r2SCAN+rVV10 run on Ag₂CuSnS₄ (I4̄2m) finished: net spin moment = 0.0 Bohr magnetons per atom
r2SCAN meta-GGA run on Mg₆Pb₂Si (Immm) finished: net spin moment = 0.0 Bohr magnetons per atom
r2SCAN+D4 run on Sb₃Se₂ (C2/m) finished: net spin moment = 0.0 Bohr magnetons per atom
r2SCANh run on Zn8TiSn15O40 (Cm) finished: net spin moment = 0.0 Bohr magnetons per atom
r2SCAN meta-GGA run on MnCoGa (P3m1) (remark: the magnetic order is undecided) finished: net spin moment = 0.4 Bohr magnetons per atom
r2SCAN meta-GGA run on Nd2PtGe3 (Pmm2) (remark: 4f moments left out) finished: net spin moment = 0.0 Bohr magnetons per atom
r2SCAN meta-GGA run on MnCo₂Al₄ (R3̄m) finished: net spin moment = 0.0 Bohr magnetons per atom
PBE0 run on Sr₂₄Ca₇ZnO₃₂ (R3m) finished: net spin moment = 0.0 Bohr magnetons per atom
r2SCAN meta-GGA run on tricalcium aluminate (R3̄m) finished: net spin moment = 0.0 Bohr magnetons per atom
r2SCAN meta-GGA run on Sr₂LaPt (Pnma) finished: net spin moment = 0.1 Bohr magnetons per atom
r2SCAN meta-GGA run on VRh (Cmmm) (remark: the magnetic order is undecided) finished: net spin moment = 0.0 Bohr magnetons per atom
r2SCAN+rVV10 run on K₂SrCdSb₂ (Pmc2₁) finished: net spin moment = 0.0 Bohr magnetons per atom
r2SCAN meta-GGA run on Mo₃B₂ (P4/mbm) finished: net spin moment = 0.0 Bohr magnetons per atom
r2SCAN meta-GGA run on Pr₂ZnAl (P4/mmm) (remark: 4f moments left out) finished: net spin moment = 0.0 Bohr magnetons per atom
HSEsol run on Mg₁₆Te₈SeS₇ (I4̄) finished: net spin moment = 0.0 Bohr magnetons per atom
r2SCAN meta-GGA run on Sc₆Al₂N (Fm3̄m) (remark: the magnetic order is undecided) finished: net spin moment = 0.1 Bohr magnetons per atom
optB86b-vdW run on NaZr₃Te₆ (P3̄m1) finished: net spin moment = 0.0 Bohr magnetons per atom
r2SCAN+U run on manganese orthotellurate (R3̄) finished: net spin moment = 0.0 Bohr magnetons per atom
r2SCAN meta-GGA run on BiAl₇V₂₄O₇₂ (P1̄) finished: net spin moment = 0.0 Bohr magnetons per atom
r2SCAN meta-GGA run on Sc2In (P63/mmc) (remark: the magnetic order is undecided) finished: net spin moment = 0.3 Bohr magnetons per atom
r2SCAN meta-GGA run on Ag₈Mg₁₅Al₈SnTe₃₂ (I4̄) finished: net spin moment = 0.0 Bohr magnetons per atom
r2SCAN meta-GGA run on ordered Mg₀.₇₅Zn₀.₂₅O (Pm3̄m) finished: net spin moment = 0.0 Bohr magnetons per atom
r2SCANh run on SnSi₂₆C₂₇ (F4̄3m) finished: net spin moment = 0.0 Bohr magnetons per atom
r2SCAN meta-GGA run on Cd₁₅MnSi₁₆N₃₂ (P1) (remark: the magnetic order is undecided) finished: net spin moment = 0.1 Bohr magnetons per atom
r2SCAN meta-GGA run on Hf₄CN₂ (C2/m) finished: net spin moment = 0.0 Bohr magnetons per atom
r2SCAN meta-GGA run on Rb2MgCl4 (I4/mmm) finished: net spin moment = 0.0 Bohr magnetons per atom
r2SCAN meta-GGA run on Ca3La2Ag3VF18 (Pm) (remark: the magnetic order is undecided) finished: net spin moment = 0.1 Bohr magnetons per atom
r2SCAN meta-GGA run on Ca₅In₂As₆ (Pbam) finished: net spin moment = 0.0 Bohr magnetons per atom
r2SCAN meta-GGA run on AgHgSe (C2/m) finished: net spin moment = 0.0 Bohr magnetons per atom
r2SCAN meta-GGA run on Mo₂Cr (Cmcm) finished: net spin moment = 0.0 Bohr magnetons per atom
r2SCAN meta-GGA run on rhombohedral BiAlO₃ (R3c) finished: net spin moment = 0.0 Bohr magnetons per atom
r2SCAN meta-GGA run on Pd7Ag2 (P-31m) (remark: the magnetic order is undecided) finished: net spin moment = 0.2 Bohr magnetons per atom